First-principles data

r²SCAN run on ZrGa [P4/mmm, #123] finished: N(E) within ~0.2 eV of EF = 0.589 states/eV per atom, average vF = 6.087 10⁵ m/s, ħω_p (directional average) = 5.963 eV, basal-plane Drude plasma energy ħω_p = 6.432 eV, Drude plasma frequency for light polarized along c = 4.890 eV, orientation-averaged ρλ product = 9.577 10⁻¹⁶ Ω m²
WC run on LaBrClI [Pm, #6], +3.38% shear strain between [100] and [010] finished: calculated lowest direct band-gap energy E_dir = 2.517 eV
PET-OMAD-S (machine-learned potential) run on PdSb2 [Pnnm], +2.4% uniaxial strain along [010], other dimensions held finished: E_strain = 6.227 meV atom⁻¹, stress along the uniaxial loading direction (positive for tension) = 3.503 GPa
rVV10 run on Bi₂Sc₂STe₅ [R3m, #160] finished: hole effective mass (harmonic mean over directions) = 0.333 m0
HISS run on Heusler TiFe2Sn [Fm-3m], +3.6% shear strain between [001] and [110] finished: calculated lowest direct band-gap energy E_dir = 2.113 eV, E_strain = 9.004 meV atom⁻¹, shear stress = 6.176 GPa
DFT-LDA run on kesterite Ag₂ZnSiSe₄ finished: effective mass of electrons = 0.09 m0
PET-OMAD-S (machine-learned potential) run on BaGa2Te4 [P4/nbm] finished: incompressibility = 23 GPa
PET-OMat-S+D3(BJ) (machine-learned potential) run on CsKTe [F4̄3m, #216] finished: formation energy per atom = -0.99 eV per atom